Simulation summary

MS1 gives a neutral Al-on-P antisite defect (AlP) in Al₂InPSb₂ (P3m1, no. 156) (54-site supercell, all Δμ = 0 relative to the elemental phases) (remark: doubtful: it includes the strain energy of another functional's geometry) an E_f of 1.92 eV.
hybrid DFT (HSE06) predicts that a neutral vacancy on the Ru sublattice (VRu) in Nb₃Ru (P4/mmm, no. 123) (32-atom host supercell, Ru-rich regime) (remark: doubtful: it includes the strain energy of another functional's geometry) has an E_f of 4.16 eV.
DFT (LDA) gives a neutral In-on-Cu antisite defect (InCu) (site 1 of 2) in Cu₆GaIn (P6̄m2, no. 187) (24-site supercell, all Δμ = 0 relative to the elemental phases) (remark: doubtful: it includes the strain energy of another functional's geometry) an E_f of 0.57 eV.
DFT (PBEsol) gives a neutral H interstitial (Hᵢ) in Ba₃Cu₂Rb₂S₁₀Sb₂ (C2/m, no. 12) (38-site supercell, all Δμ = 0 relative to the elemental phases) (remark: doubtful: it relaxed to a cell whose proportions differ from the given one's by over 8%) an E_f of 0.48 eV.
DFT (r2SCAN) predicts that a neutral Au vacancy in Au2Ag5Al (Pbam) (32-atom cell, from the pure elements) has an E_f of 1.05 eV.
PET-OMAD-S (machine-learned potential) predicts that a neutral vacancy on the Ga sublattice (VGa) (site 5 of 5) in As₃Ga₅InSb₃ (Pmm2, no. 25) (24-site supercell, all Δμ = 0 relative to the elemental phases) has an E_f of 3.01 eV.
TM predicts that a neutral vacancy on the Sn sublattice (VSn) (site 1 of 3) in GeSi₁₀Sn₃ (R3m, no. 160) (42-site supercell, all Δμ = 0 relative to the elemental phases) (remark: doubtful: it includes the strain energy of another functional's geometry) has an E_f of 1.71 eV.
r2SCAN+D3(BJ)-ATM gives a neutral H interstitial in Y2GeCl2 (R-3m) (35-atom cell, from the pure elements) an E_f of 0.39 eV.
PET-MAD-S 1.6 (machine-learned potential) gives a neutral In-on-Al antisite defect (InAl) (site 2 of 3) in Al₄AuBa₂In₃ (P4̄m2, no. 115) (30-site supercell, all Δμ = 0 relative to the elemental phases) an E_f of -0.27 eV.
r2SCAN+D3(BJ) gives a neutral vacancy on the Rb sublattice (VRb) (site 2 of 2) in BiLaRb₂Se₄ (P2/m, no. 10) (32-site supercell, all Δμ = 0 relative to the elemental phases) an E_f of 3.89 eV.
DFT (PBEsol) predicts that a neutral vacancy on the Ba sublattice (VBa) (site 1 of 2) in Ba₃NiO₉Sb₂ (P3̄m1, no. 164) (30-site supercell, all Δμ = 0 relative to the elemental phases) (remark: doubtful) has an E_f of 8.19 eV.
MS0 gives a neutral O interstitial (Oᵢ) in Chevrel-phase KMo₆S₈ (30-site supercell, all Δμ = 0 relative to the elemental phases) (remark: doubtful: it includes the strain energy of another functional's geometry) an E_f of -0.72 eV.
vdW-DF2 predicts that a neutral vacancy on the Cu sublattice (VCu) in ClCu₆O₈Y (Fm3̄m, no. 225) (32-site supercell, all Δμ = 0 relative to the elemental phases) (remark: doubtful: it includes the strain energy of another functional's geometry) has an E_f of 2.96 eV.
MACE-MPA-0 (machine-learned potential) gives a neutral vacancy on the La sublattice (VLa) (site 3 of 3) in La₃O₁₂Ti₄ (Amm2, no. 38) (38-site supercell, all Δμ = 0 relative to the elemental phases) an E_f of 5.53 eV.
DFT (PBEsol) predicts that a neutral vacancy on the Ti sublattice (VTi) (site 1 of 3) in GeO₈Ti₃ (P2, no. 3) (24-site supercell, all Δμ = 0 relative to the elemental phases) has an E_f of 15.34 eV.
DFT (LDA) predicts that a neutral Ba vacancy in Ba2SrAu6 (P-31m) (27-atom cell, from the pure elements) (remark: doubtful: it includes the strain energy of another functional's geometry) has an E_f of 5.14 eV.
hybrid DFT (HSE06) gives a neutral vacancy on the Sr sublattice (VSr) (site 2 of 2) in O₉ScSr₃Ta₂ (P3̄m1, no. 164) (30-site supercell, all Δμ = 0 relative to the elemental phases) (remark: doubtful: it includes the strain energy of another functional's geometry) an E_f of 0.91 eV.
hybrid DFT (HSE06) predicts that a neutral vacancy on the Se sublattice (VSe) (next to 2 Mg, 3 Na and 1 Zr) in MgNa₂Se₄Zr (P2/m, no. 10) (32-site supercell, all Δμ = 0 relative to the elemental phases) (remark: doubtful: it includes the strain energy of another functional's geometry) has an E_f of 3.24 eV.
r2SCAN+D3(BJ) predicts that a neutral O interstitial (Oᵢ) in GaY₃Zn₂ (P4/mmm, no. 123) (24-site supercell, all Δμ = 0 relative to the elemental phases) has an E_f of -4.77 eV.
DFT (r2SCAN) gives a neutral vacancy on the Sc sublattice (VSc) in InMgSc₂ (Cmcm, no. 63) (32-site supercell, all Δμ = 0 relative to the elemental phases) an E_f of 1.56 eV.
DFT (r2SCAN) predicts that a neutral vacancy on the Ag sublattice (VAg) (site 2 of 2) in Ag₂CsHfRbSe₄ (P2, no. 3) (36-site supercell, all Δμ = 0 relative to the elemental phases) has an E_f of 1.35 eV.
hybrid DFT (HSE06) gives a neutral Ir-on-Ga antisite defect (IrGa) in GaIr₂Ti (I4/mmm, no. 139) (32-site supercell, all Δμ = 0 relative to the elemental phases) (remark: doubtful: it includes the strain energy of another functional's geometry) an E_f of 1.65 eV.
DFT (PBEsol) predicts that a neutral Al-on-In antisite defect (AlIn) in Al₃InP₂Sb₂ (Cmm2, no. 35) (32-site supercell, all Δμ = 0 relative to the elemental phases) has an E_f of -0.41 eV.
SevenNet-0 (machine-learned potential) predicts that a neutral Ni-on-Al antisite defect (NiAl) (next to 6 Al, 1 Ni, 3 Pt and 4 Ru) in Al₄NiPtRu₂ (R3̄m, no. 166) (32-site supercell, all Δμ = 0 relative to the elemental phases) has an E_f of 1.75 eV.
TM gives a neutral vacancy on the O sublattice (VO) (site 1 of 7) in Cu₃Ge₅K₂O₁₄ (P1̄, no. 2) (48-site supercell, all Δμ = 0 relative to the elemental phases) (remark: doubtful: it includes the strain energy of another functional's geometry) an E_f of 2.80 eV.
DFT (PBEsol) predicts that a neutral vacancy on the Ga sublattice (VGa) in GaHf₃N (Cmcm, no. 63) (30-site supercell, all Δμ = 0 relative to the elemental phases) has an E_f of 2.99 eV.
DFT (PBEsol) gives a neutral Si interstitial (Siᵢ) in Si₃TiWZr₃ (P6̄c2, no. 188) (32-site supercell, all Δμ = 0 relative to the elemental phases) an E_f of 0.14 eV.
hybrid DFT (HSE06) gives a neutral Zr interstitial in ScZrCoGe2 (C2/m) (30-atom cell, from the pure elements) (remark: doubtful: it includes the strain energy of another functional's geometry) an E_f of 4.27 eV.
DFT (r2SCAN) gives a neutral Al-on-Cu antisite defect (AlCu) in Al₂CuPtRu₂ (Cmmm, no. 65) (24-site supercell, all Δμ = 0 relative to the elemental phases) an E_f of -2.61 eV.
optB88-vdW gives a neutral Ni interstitial (Niᵢ) in Ir₃Ni₄PtSi₈ (Pm, no. 6) (32-site supercell, all Δμ = 0 relative to the elemental phases) (remark: doubtful: it includes the strain energy of another functional's geometry) an E_f of 0.94 eV.
r2SCAN+D3(BJ) gives a neutral Cu interstitial in HgNO3I (Pnma) (48-atom cell, from the pure elements) an E_f of 1.29 eV.
MS-B86bl predicts that a neutral Mo-on-Sc antisite defect (MoSc) in Al₃MoSc₂ (R3̄m, no. 166) (24-site supercell, all Δμ = 0 relative to the elemental phases) (remark: doubtful: it includes the strain energy of another functional's geometry) has an E_f of 1.60 eV.